{"compound": "Tl₅Cd₂Cl₁₂", "space_group": "C2/m", "method": "r2SCAN+rVV10", "intraband plasma frequency [eV]": 0.67, "RMS Fermi velocity [×10⁵ m/s]": 1.13, "electrical resistivity times electron MFP [×10⁻¹⁶ Ω m²]": 135, "minimum plasma frequency [eV]": 0.29, "largest intraband plasma frequency [eV]": 1.04, "ρ × λ (best axis) [×10⁻¹⁶ Ω m²]": 60.2}
{"compound": "SmTl3", "space_group": "Pm-3m", "method": "DFT-r2SCAN", "intraband plasma frequency [eV]": 6.04, "RMS Fermi velocity [×10⁵ m/s]": 9.03, "electrical resistivity times electron MFP [×10⁻¹⁶ Ω m²]": 13.1}